Calculated properties

Within PBEsol on HSE06 geometries, a Sc-for-Al substitution (Sc(Al)) in sapphire (alumina) (charge -1, spin 1/2, about C1 symmetry, nucleus: Al with 6 O at 1.84 to 2.00 Å, 2.85 Å from the atom with the most spin) (remark: the isotropic part lacks core polarization) is found to have a ²⁷Al isotropic hyperfine coupling constant of 29.2 MHz and a ²⁷Al anisotropic hyperfine constant b (A∥ = a + 2b) of 0.37 MHz.
The Sc–Ti complex (Sc(Al)–Ti(Al)) in wurtzite aluminum nitride (charge -1, spin 1, about Cs symmetry, nucleus: Al with 4 N at 1.84 to 1.90 Å, 3.16 Å from the atom with the most spin, mean of 2 alike) was studied in DD-PBE0 on HSE06 geometries (remark: the isotropic part lacks core polarization), where its ²⁷Al isotropic hyperfine coupling constant equals 5.02 MHz and its ²⁷Al anisotropic hyperfine constant b (A∥ = a + 2b) equals 0.57 MHz.